Calculated properties

Q: What does r2SCAN+rVV10 give for an unsupported (101) nanosheet comprising 6 cationic layers of t-Hf₀.₅Zr₀.₅O₂ (P42/nmc) (indexed on a 3.6 × 3.6 × 5.2 Å cell, Hf and Zr in alternate planes, bare, doped with 1 Y for Hf and 1 interstitial H per 45 Å² cell, dopants in the second cation layer) (remark: not checked against measurements; the doped film is only metastable)?
A: The mean CN_eff(Y) is 7.6, the mean distance from Y to its bonded neighbours is 2.335 Å, the average Bader charge on the yttrium atoms is 2.26 e, the shortest Y–H distance is 3.85 Å and the average bond vector change in regions remote from the dopants is 0.03 Å.